Simulation summary

* HfNiSi (space group #216), -1.5% isotropic strain within the (001) plane: PBE (remark: doubtful) relative permittivity εr (electronic contribution, averaged over directions) 19.61, direction-averaged n(0) 4.428
* WMoS4 (space group P-6m2), +2.4% biaxial strain in the (0001) plane: PBE+D3(BJ) (remark: doubtful) relative permittivity εr (electronic contribution, averaged over directions) 12.55, direction-averaged n(0) 3.543
* GaN (space group #194): PBE relative permittivity εr (electronic contribution, averaged over directions) 8.713, direction-averaged n(0) 2.952 [expt.: GaN (wurtzite, P63mc): electronic permittivity 5.4, refractive index 2.35 (at 1000 nm)]
* Ga6N5P (space group #157), +1.5% isotropic strain within the (0001) plane: r2SCAN relative permittivity εr (electronic contribution, averaged over directions) 6.514
* anti-Ruddlesden-Popper OSb2Sr4 (space group #139), +2.25% shear, axes [100] and [001]: PBEsol (remark: doubtful) relative permittivity εr (electronic contribution, averaged over directions) 9.689, direction-averaged n(0) 3.113
* Cu3TeS3Cl (space group R3m), +3% biaxial strain in the (0001) plane, other dimensions held: PBEsol (remark: doubtful) relative permittivity εr (electronic contribution, averaged over directions) 11.24, direction-averaged n(0) 3.353
* ordered AuInSe0.5S1.5 (space group #5): PBEsol (remark: doubtful) relative permittivity εr (electronic contribution, averaged over directions) 9.446, direction-averaged n(0) 3.073
* ordered Mg0.25Cd0.5Zn0.25Se (space group #156): PBEsol (remark: doubtful) relative permittivity εr (electronic contribution, averaged over directions) 6.791, direction-averaged n(0) 2.606
* wurtzite AlN (space group #186), under an applied pressure of 3 GPa: LDA relative permittivity εr (electronic contribution, averaged over directions) 4.518, direction-averaged n(0) 2.126, birefringence Δn (ne − no) 0.051 [expt.: AlN (P63mc) at ambient pressure: electronic permittivity 4.6, refractive index 2.15 (infrared)]
* CdS2Sn (space group #8), with the lattice vectors of SnZnS2: PBE+D3(BJ) (remark: doubtful) relative permittivity εr (electronic contribution, averaged over directions) 11.31, direction-averaged n(0) 3.363
* Br6Cs2CuIn (space group #139): PBE (remark: doubtful) relative permittivity εr (electronic contribution, averaged over directions) 5.242, direction-averaged n(0) 2.290
* MgCdSSe (space group P3m1): PBEsol (remark: doubtful) relative permittivity εr (electronic contribution, averaged over directions) 5.683, direction-averaged n(0) 2.384